Computed values

PbSnSi2P2As2 (space group Cm) | PBEsol | enthalpy of formation 0.0 eV per atom
NiMoSi (space group F-43m) | MACE-MPA-0 (machine-learned potential) | enthalpy of formation 0.0 eV per atom
ScFeTe3 (space group Pm-3m) | LDA (remark: doubtful) | enthalpy of formation 0.1 eV per atom
V2SrO6 (space group Fm-3m) | r2SCAN | enthalpy of formation -2.7 eV per atom
Al8Au3Ti (space group C222) | MACE-MPA-0 (machine-learned potential) | enthalpy of formation -0.2 eV per atom
ordered WS0.75Se1.25 (space group P3m1), ordered, space group P3m1, 25% unlike pairs | PBE+D3(BJ) | enthalpy of formation -0.7 eV per atom
Ni2PdPtSi4 (space group Pm) | PBEsol | enthalpy of formation -0.6 eV per atom
Sn2Mo (space group P6_222) | r2SCAN | enthalpy of formation 0.2 eV per atom
BSbGaAl2As5 (space group R3m) | PBEsol | enthalpy of formation 0.0 eV per atom
MoSnS4 (space group P-6m2) | vdW-DF-C09 | enthalpy of formation -0.6 eV per atom
NbInC2 (space group P6_3mc) | PBEsol | enthalpy of formation 0.5 eV per atom
Co2Ni2SiGe (space group P3m1) | PET-OMat-S (machine-learned potential) | enthalpy of formation -0.3 eV per atom
cubic PbTiO3 (space group Pm-3m), started as Pm-3m | PBEsol | enthalpy of formation -2.4 eV per atom [observed: PbTiO3 (macedonite, P4mm): formation enthalpy -1198.7 kJ/mol (298.15 K)]
Co6Ir (space group P-3m1) | PBE (remark: doubtful: it includes the strain energy of another functional's geometry) | enthalpy of formation 0.1 eV per atom
GeSb2Se2Te2 (space group Imm2) | PBE (remark: doubtful: it includes the strain energy of another functional's geometry) | enthalpy of formation -0.1 eV per atom
PbZrSr2O6 (space group I4/m) | PBEsol | enthalpy of formation -2.6 eV per atom